First-principles data

Q: What does DFT-PBEsol give for an atomically thin sheet of SnPtS₄?
A: The electron affinity is 4.92 eV.

Q: What does DFT (LDA) give for an atomically thin sheet of PtTe (space group R3̄m, #166) (1-layer-thick film) (remark: doubtful: it includes the strain energy of another functional's geometry)?
A: The formation energy is -0.19 eV per atom.

Q: What does SevenNet-0+D3(BJ) (machine-learned potential) give for BiSbGa₂Te₆ (space group Pm, #6)?
A: The bulk modulus is 27 GPa.

Q: What does DFT-r2SCAN give for SnSiGeC (space group Imm2)?
A: The formation energy is 0.42 eV per atom.

Task: estimate the PBEsol+D3(BJ) result for a neutral phosphorus-on-gallium antisite defect (site 3 of 3) in ordered Al₀.₅Ga₁.₅BP₃ (space group Pm, #6) (supercell size: 24 atoms) (remark: doubtful).
Answer: net spin moment of the cell 0.142 μB and largest spin moment on one atom 0.059 μB

Task: estimate the optB88-vdW result for ordered Ga₀.₆Al₀.₄P(112̄0) surface (space group R3m, #160) (5.8 Å thin film) (remark: doubtful: it includes the strain energy of another functional's geometry).
Answer: surface energy 1.05 J/m²

Experiment gives ZrN (Fm-3m) a formation enthalpy of -87 kcal/mol, or -1.89 eV/atom (298 K).
Q: What does DFT-PBE give for rocksalt ZrN (space group Fm3̄m, #225)?
A: The formation energy is -1.76 eV per atom.

Task: estimate the PBE+D3(BJ) result for Li₂CuAgGa₄S₈ (space group Amm2, #38) (remark: doubtful: it includes the strain energy of another functional's geometry).
Answer: energy of mixing from LiCuGa2S4 and LiAgGa2S4 in the I-42m structure 5.380 meV/atom

Q: What does DFT-PBEsol give for Ni₂AuSn(001) surface (space group Cmcm, #63) (8.6 Å thin film)?
A: The mean distance to the nearest neighbour is 2.578 Å, the distance between the film's outermost nuclei is 6.922 Å and the shortest distance between two atoms is 2.513 Å.

Task: estimate the EAM (force field) result for CuAl(110) surface (space group P4/mmm, #123) (10.3 Å thin film).
Answer: surface energy 1.43 J/m²

Q: What does DFT-PBE give for Cs₂LiVO₄ (space group Cmc2₁, #36)?
A: The mean electron effective mass is 3.68 electron masses.

Task: estimate the GFN1-xTB (tight binding) result for CSi3 (space group C2/m).
Answer: density of states within about 0.4 eV of the Fermi level 0.138 states/eV per atom

Q: What does r2SCAN+D4 give for an atomically thin sheet of ordered In₀.₅Ga₀.₅Se (space group P6₃mc, #186) (1-layer-thick film)?
A: The cleavage energy is 0.22 J/m².

Q: What does DFT-PBE give for YInO3 (space group Pm) (remark: doubtful: it includes the strain energy of another functional's geometry)?
A: The energy of mixing from Y2O3 and In2O3 in the P21/m structure is 17.84 meV/atom.

Q: What does LAK give for Mg₂ZnCd₃O₆ (space group Cm, #8)?
A: The mean electron effective mass is 0.23 electron masses.

Task: estimate the DFT-PBEsol result for Sn substituting for In in InVO4 (space group Cmcm) (25% Sn) (remark: doubtful).
Answer: net spin moment of the cell 0.018 μB and largest spin moment on one atom 0.002 μB